DFT results

compound	case	method	remark	result
regular Si-O bond near the interface of HfO2/SiO2 on Si(001)	1.7 Å into the amorphous SiO2 from interface 1, the upper (001) face of Si against SiO2, total charge 0, reaction: among the atoms of Si-O + H2O, a step that breaks Hf-O and O-H and forms O-H and Si-O	r²SCAN+rVV10 + transition-state theory with a kT/h prefactor	one path at one site in one model; a more direct path may be much lower; not checked against measurements	order of magnitude, log10(k/s⁻¹), of the forward rate with zero-point vibrational energy correction at 125 °C -24.3; order of magnitude, log10(k/s⁻¹), of the forward rate with zero-point vibrational energy correction at 400 °C -8.9; decadic logarithm of the ZPVE-corrected rate constant of the reverse reaction in s⁻¹ at 125 °C 5.6; decadic logarithm of the ZPVE-corrected rate constant of the reverse reaction in s⁻¹ at 400 °C 8.8
gas-phase dissociative ionization e⁻ + n-C6H14 → CH3CH2CHCH2CH2CH3⁺ + H + 2 e⁻	parent molecule: hexane	CCSD(T)//ωB97X-D3(BJ)	-	E_th (thermochemical, 0 K) 11.18 eV
•Ga≡N3 defect near the interface of SiO2 on polar-face GaN	0.7 Å into the GaN from interface 1, the Ga face, (0001), of GaN against SiO2, total charge 0, reaction: among the atoms of Ga• + HCl, a step that breaks O-H and forms Ga-Cl	HISS	one path at one site in one model; an end point may not be fully relaxed; the end is hardly a minimum; the products have a lower arrangement; not checked against measurements	relative energy of the final state (zero: separated neutral dangling bond and HCl gas molecule) 0.76 eV
I substituting for S in free-standing monolayer 1T-HfS2	-	r²SCAN+rVV10	depends on the cell's size; not checked against measurements	E_form of the neutral defect relative to elemental solid I and α-S 1.21 eV